First-principles data

α-Ga4GeO8, substitutional Zn on the Ga site (6-fold site), 1 in 8 by revPBE (remark: doubtful: it includes the strain energy of another functional's geometry) -> substitution energy 2.58 eV
hcp Re (space group P63/mmc), Zn substituting for Re, 1 in 36 by DFT-LDA (remark: doubtful: it includes the strain energy of another functional's geometry) -> substitution energy 0.78 eV
monoclinic Sb4SeTe5 (space group P2/m), substitutional P on the Se site, 1 in 4 by PBEsol+D3 (remark: doubtful: it includes the strain energy of another functional's geometry) -> substitution energy 1.05 eV
tantalum sulfide (TaS2), substitutional Se on the S site in a sheet, 1 in 24 by GGA-PBEsol -> substitution energy 0.43 eV
orthorhombic CNZr2 (space group Pmmm), substitutional O on the N site, under +3% of biaxial strain in the (100) plane ({110} on the underlying cubic axes), 1 in 8 by r²SCAN -> substitution energy -1.76 eV
trigonal CdS3TeZn3 (space group P3m1), substitutional As on the Te site, 1 in 4 by SevenNet-l3i5 (machine-learned potential) -> substitution energy 0.66 eV
alpha-Li3Sb, substitutional Pb on the Li site (9-fold site), 1 in 18 by GGA-PBEsol -> substitution energy 1.86 eV
tetragonal CSi5 (space group I-4m2), substitutional B on the C site, 1 in 5 by PET-OMat-S (machine-learned potential) -> substitution energy -0.72 eV
HfSnS4 (space group P3m1), Zr substituting for Hf, 1 in 4 by rev-vdW-DF2 -> substitution energy 0.05 eV
SnGeSeTe (space group R3m), P substituting for Te, 1 in 7 by r²SCAN (remark: doubtful: it includes the strain energy of another functional's geometry) -> substitution energy 0.89 eV
rhombohedral lithium cadmium zinc fluoride (Li2CdZnF6) (space group R3), substitutional Pb on the Li site (3-fold site), 1 in 8 by GGA-PBE (remark: doubtful: it includes the strain energy of another functional's geometry) -> substitution energy 4.43 eV
tetragonal niobium tungsten chromium phosphide (NbW2CrP2) (space group P4mm), substitutional Hf on the Nb site, 1 in 4 by PET-OMat-S (machine-learned potential) -> substitution energy -0.05 eV
C, P at a substitutional site in a sheet, 1 in 54 by GGA-PBE (remark: doubtful) -> substitution energy 2.75 eV
Hg2STe (space group P3m1), Cd substituting for Hg (next to 1 S and 3 Te), 1 in 18 by PBE+D3(BJ) -> substitution energy -0.67 eV
cubic magnesium zinc oxide (Mg3ZnO4) (space group Pm-3m), substitutional N on the O site (next to 6 Mg), 1 in 16 by MACE-MPA-0 (machine-learned potential) -> substitution energy 5.13 eV
PbMgSeTe (space group R3m), Bi substituting for Pb, 1 in 7 by PET-OMat-S (machine-learned potential) -> substitution energy 0.82 eV